First-principles data

C2CaHgO6 [R-3] by r2SCAN => net magnetization 0.00 μ_B/atom
Ba4Ga3Si [Pmm2], (001) surface by r2SCAN (remark: on the second side of (001), N next to Ba, H to Ba and Ga) => kinetic barrier to dissociation of surface-bound NH3 with the r2SCAN meta-GGA 0.76 eV, r2SCAN E_act for surface dissociation of NH3 (gas-phase initial state) 0.30 eV, r2SCAN energy of NH3 fragments coadsorbed on neighboring sites -1.25 eV, ETS for NH3 dissociation in r2SCAN 0.303 eV
Ag4K3Te4 [I-43m] by r2SCAN+rVV10 => bulk elastic modulus 35 GPa
CdNd2Sb4 [P-4m2], (110)-oriented surface by r2SCAN+rVV10 => surface energy per unit area 0.85 J/m^2